First-principles data

[r²SCAN ΔSCF on r²SCAN+rVV10 geometries] clean m-HfO2(-111), Cl atom (in Cl4Nb; bonded to Nb) of reacted NbCl5 (split into Cl4Nb (on Hf and O) and Cl (on Hf)), coverage 0.76 per nm² (remark: its lab check passed, but had no case like this; other products may be lower): core-level Cl 2p3/2 binding energy (from the vacuum level of the adsorbate-free surface, calibrated to one measured line) = 204.09 eV